DFT results

Q: What does hybrid DFT (HSE06) give for CaLa2InN in P4/mmm?
A: The volume is 26 Å³ per atom.

Task: estimate the vdW-DF3-opt2 result for Sb4Se2S in R-3m (at 1.5 GPa).
Answer: calculated VBM–CBM gap 0.0 eV

Q: What does r2SCAN+SOC give for orthorhombic PdF4 in Fdd2, #43?
A: The calculated smallest valence-to-conduction band gap at the same k-point is 1.306 eV.

Task: estimate the GW (G0W0@r2SCAN) result for Sc2Si4O11 in P-1.
Answer: calculated smallest valence-to-conduction band gap at the same k-point 7.411 eV

Task: estimate the DFT (PBEsol) result for Li2CrOF5 in Cm (remark: without LO-TO splitting).
Answer: highest Γ-point phonon frequency 1067 cm⁻¹

Q: What does GFN1-xTB (tight binding) give for h-BN in P63/mmc (-1.5% uniaxial strain along [1-100])?
A: The min. optical phonon freq. at Γ (imag. as negative) is 10.77 cm⁻¹.

Q: What does DFT (PBEsol) give for orthorhombic SrPtGaSn2 in Fmm2, #42?
A: The volume is 24 Å³ per atom.

Q: What does DFT (PBEsol) give for cubic TiRhAs in F-43m, #216?
A: The directionally averaged long-wavelength refractive index is 4.309 and the signed birefringence (nε − nω) is 0.000.

Q: What does PBEsol on HSE06 bands with spin–orbit coupling give for trigonal In2AlN3 in P3m1, #156?
A: The 300 K electron mobility averaged over x, y and z is 1845 cm2/V·s, the electron mobility in the ab plane at 300 K is 1793 cm2/V·s, the μe along c at 300 K is 1948 cm2/V·s, the electron mobility along the stress direction at 300 K is 1948 cm2/V·s, the μn (⊥ stress, avg., 300 K) is 1793 cm2/V·s and the isotropically averaged hole mobility (T = 300 K) is 58.76 cm2/V·s.

Task: estimate the DFT (r2SCAN) result for Al2In2P3Sb in Pmm2.
Answer: volume 25 Å³ per atom

Q: What does HSE12s give for orthorhombic Ta3Ir2NiZnAl2 in Amm2, #38?
A: The electronic density of states near the Fermi level (within about 0.2 eV) is 0.215 states/eV per atom.

Task: estimate the PBE0 result for monoclinic ZrTeS4 in P2/m, #10.
Answer: calculated VBM–CBM gap 2.2 eV

Q: What does DFT (PBEsol) give for tetragonal ordered ZnS0.5Te0.5 in P-4m2, #115?
A: The volume is 23 Å³ per atom.

Task: estimate the DFT (PBEsol) result for cubic Cs2RbWBr6 in Fm-3m, #225.
Answer: formation energy per atom -1.2 eV/atom

Q: What does DFT (PBEsol) give for Ga4AlAsBi4 in R3m?
A: The bulk modulus B0 is 45 GPa.

Q: What does DFT (r2SCAN) give for monoclinic Zr6ScGa2O3 in C2/m, #12?
A: The volume is 17 Å³ per atom.

Task: estimate the DFT (r2SCAN) result for orthorhombic YSi in Cmcm, #63 (fixed LuSi cell).
Answer: average nearest-neighbor distance 2.651 Å and mean Y-site bond distance (CN = 7) 2.921 Å

Q: What does MGGAC give for cubic Ag3AsSe4 in P-43m, #215 (biaxially strained by -0.8% in the (111) plane)?
A: The calculated VBM–CBM gap is 0.0 eV.

Q: What does DFT (LDA) give for hexagonal NbFeIr6 in P-6m2, #187 (remark: not the ground state)?
A: The electronic density of states near the Fermi level (within about 0.4 eV) is 0.803 states/eV per atom, the near-EF spin polarization is 24.08 % and the highest spin moment of any atom is 2.541 μ_B.

Q: What does DFT (r2SCAN) give for trigonal LiAuTe2 in P3m1, #156?
A: The ρλ perpendicular to the c-axis is 12.29 10⁻¹⁶ Ω m² and the ρ × λ parallel to the c axis is 193.6 10⁻¹⁶ Ω m².

Task: estimate the PET-MAD-S 1.6 (machine-learned potential) result for Ba2CaSb2 in P-3m1.
Answer: arithmetic mean of the Voigt and Reuss shear moduli 13.34 GPa, Hill-averaged Young's modulus 34.73 GPa, C11 50.15 GPa, C12 26.86 GPa, C13 16.48 GPa and C33 44.84 GPa

Task: estimate the HISS result for MgIn2Se4 in I-42m (+1.6% biaxial strain in the (110) plane).
Answer: volume 29 Å³ per atom

Task: estimate the DFT (PBEsol) result for tetragonal Mn2IrGe in P4/mmm, #123.
Answer: isotropic aggregate VP 5.472 km s⁻¹, speed of sound (shear waves, polycrystal) 2.909 km s⁻¹ and elastic Debye temperature θD 413.2 K

Task: estimate the PET-MAD-S 1.6 (machine-learned potential) result for trigonal FrRbAg2Te2 in P-3m1, #164.
Answer: min. optical phonon freq. at Γ (imag. as negative) 32.12 cm⁻¹